When NbP (niobium phosphide) in I4$_1$md (+1.5% (100) biaxial strain) is calculated with PET-MAD-S 1.6 (machine-learned potential), the average volume per atom is 16.3 Å^3/atom.
When AsCuF$_4$ in Cmmm (pressurized to 6 GPa) is calculated with PBEsol, the average volume per atom is 12.4 Å^3/atom.
When W3MoFe8 in P3m1 is calculated with SevenNet-0 (machine-learned potential), the average volume per atom is 12.2 Å^3/atom.
When CoLi$_2$MnP$_2$ in P$\bar{4}$m2 (-1% (001) biaxial strain) is calculated with PBE, the average volume per atom is 13.3 Å^3/atom.